Calculated properties

When $\mathrm{Pb_{Pt}}$ in Ru$_{3}$PtPd$_{2}$Si$_{3}$ (Pm, monoclinic) (1 in 4) is calculated with GGA-PBEsol, the density of states within about 0.4 eV of the Fermi level is 0.708 states/eV per atom.
We ran GGA-PBEsol on Hf4Zr4CN (C2/m) and found that its mean distance from N to its 6 nearest neighbours is 2.245 Å and its mean distance from C to its 6 nearest neighbours is 2.249 Å.
When the (110) surface of Nb$_{2}$Ru$_{3}$Al (P4/mmm, tetragonal) (8.8 Å film) is calculated with WC, the work function is 4.23 eV.
We ran GGA-PBEsol on the (100) surface of WPt$_{4}$Cu$_{3}$ (I4/mmm, tetragonal) (7.8 Å film) and found that its density of states within about 0.2 eV of the Fermi level is 0.737 states/eV per atom.
We ran GGA-PBEsol on Au$_{6}$Cu$_{5}$ (Immm, orthorhombic) (remark: without LO-TO splitting) and found that its highest zone-center phonon is 215 cm-1.
We ran HSE on $\mathrm{In_{Mg}}$ in Mg$_{2}$Pt$_{9}$Ag (P4/mmm, tetragonal) (1 in 8) and found that its substitution energy is 0.83 eV.
When BaSiSe$_{3}$ (C2/m, monoclinic) is calculated with HSE, the formation energy is -1.28 eV/atom.
We ran r²SCAN on neutral $\mathrm{V_{Bi}}$ in MgAu$_{2}$Bi (P4/mmm, tetragonal) (32-atom cell) and found that its mean outward shift of the defect site's first shell of neighbours is -0.133 Å and its largest shift of a host atom is 0.428 Å.
We ran HSE on $\mathrm{Br_{Te}}$ (5-fold site) in Sc$_{3}$Te$_{4}$ (Cmmm, orthorhombic) (1 in 16) and found that its density of states within about 0.4 eV of the Fermi level is 0.348 states/eV per atom.
We ran GGA-PBEsol on neutral $\mathrm{V_{As}}$ (next to 3 Al and 1 In) in ordered In$_{0.5}$Al$_{2.5}$N$_{2}$As (R3, rhombohedral) (48-atom cell) and found that its net spin moment of the cell is 1 μB and its largest spin moment on one atom is 0.178 μB.
We ran GGA-PBEsol on the (11-20) surface of BaSrCu2Si2 (P-3m1) (8.2 Å film) and found that its surface energy is 0.97 J/m2.
When $\mathrm{Al_{Zn}}$ in Cu$_{3}$Zn (P6$_{3}$/mmc, hexagonal) (1 in 6) is calculated with GGA-PBEsol (remark: doubtful), the density of states within about 0.4 eV of the Fermi level is 0.270 states/eV per atom.
We ran r2SCAN+D3(BJ) on the (010) surface of Ga4AlAs5 (Cm) (6.0 Å film) (remark: doubtful: it includes the strain energy of another functional's geometry) and found that its surface energy is 0.93 J/m2.
We ran GGA-PBEsol on a neutral Ge-on-Pd antisite in Sc3Mn2PdGe3 (Amm2) (36-atom cell) (remark: not the ground state) and found that its density of states within about 0.4 eV of the Fermi level is 0.702 states/eV per atom, its spin polarisation near the Fermi level is -23.91 %, its net spin moment of the cell is 15.98 μB and its largest spin moment on one atom is 2.242 μB.
When the (001) surface of Sr$_{2}$AgGe$_{2}$ (C2/m, monoclinic) (9.8 Å film) is calculated with HISS, the computed band gap is 0.00 eV.
When Sr$_{2}$AuCu (P2$_{1}$/m, monoclinic) is calculated with SOGGA (remark: doubtful: it includes the strain energy of another functional's geometry), the formation energy is -0.32 eV/atom.
When neutral $\mathrm{N_{i}}$ in Nb$_{2}$RuPd$_{5}$ (Pbam, orthorhombic) (32-atom cell) is calculated with GGA-PBEsol, the density of states within about 0.4 eV of the Fermi level is 0.543 states/eV per atom.
We ran r2SCAN+rVV10 on neutral $\mathrm{V_{Fe}}$ in LiFePO$_{4}$ (Cmcm, orthorhombic) (28-atom cell) and found that its net spin moment of the cell is 14 μB and its largest spin moment on one atom is 4.027 μB.
When CaMgP (I4/mmm, tetragonal) is calculated with GGA-PBEsol (remark: without LO-TO splitting), the highest zone-center phonon is 308 cm-1.
We ran r²SCAN on Nb substituting for Sc in 2H-ScCuO2 (P63/mmc) (1 in 8) and found that its lattice constant a is 3.219 Å, its lattice constant c is 11.38 Å, its mean distance from the doped site to its 6 nearest neighbours is 2.139 Å and its change in volume per atom is 0.379 %.
We ran optB88-vdW on AgCu4Bi (F-43m) (remark: doubtful) and found that its density of states within about 0.4 eV of the Fermi level is 0.238 states/eV per atom.
When the (010) surface of Cd$_{3}$Se$_{2}$Te (Imm2, orthorhombic) (19.8 Å film) is calculated with GGA-PBEsol, the surface energy is 0.34 J/m2.
When the (10$\bar{1}$0) surface of Sc$_{2}$Ni$_{3}$Si (P6$_{3}$/mmc, hexagonal) (4.3 Å film) is calculated with HSE, the density of states within about 0.2 eV of the Fermi level is 0.313 states/eV per atom.
We ran HSE on the (11$\bar{2}$0) surface of ordered KHgAs$_{0.5}$Sb$_{0.5}$ (P3m1, trigonal) (4.7 Å film) (remark: doubtful: it includes the strain energy of another functional's geometry) and found that its surface energy is 0.27 J/m2.
When ScNiZn4 (Pmma) is calculated with r²SCAN, the lattice constant a is 7.067 Å, the lattice constant b is 3.948 Å and the lattice constant c is 6.450 Å.
We ran optB88-vdW on CaScCuSe$_{3}$ (P2$_{1}$/m, monoclinic) and found that its computed smallest direct gap is 0.556 eV.
We ran GGA-PBEsol on neutral $\mathrm{V_{Co}}$ (next to 7 Fe and 1 Ge) in Fe$_{5}$Co$_{6}$Ge (Immm, orthorhombic) (24-atom cell) and found that its density of states within about 0.4 eV of the Fermi level is 0.785 states/eV per atom, its spin polarisation near the Fermi level is -50.92 %, its net spin moment of the cell is 44.29 μB and its largest spin moment on one atom is 2.866 μB.
When a sheet of Mo3S3SeTe2 (Cm) (1 layer) is calculated with HSE12s (remark: doubtful), the electron affinity is 3.39 eV.
We ran PET-OMat-S (machine-learned potential) on Fe substituting for Co in NbIr2Co (P4/mmm) (1 in 8) and found that its substitution energy is 0.14 eV.
We ran mBEEF on the (110) surface of ordered InSe$_{0.5}$S$_{0.5}$ (Pmn2$_{1}$, orthorhombic) (7.6 Å film) and found that its electron affinity is 4.84 eV.
When Y$_{4}$Ru$_{2}$Ag (R$\bar{3}$m, rhombohedral) is calculated with PBEsol+DMFT, the largest lasting moment of a d shell in the paramagnet is 0.039 μB, the largest instantaneous moment of a d shell is 1.448 μB and the mass enhancement of the quasiparticles is 1.029.
When Pt$_{3}$S$_{4}$Te$_{2}$ (C2/m, monoclinic) is calculated with mBEEF (remark: doubtful: it includes the strain energy of another functional's geometry), the formation energy is -0.36 eV/atom.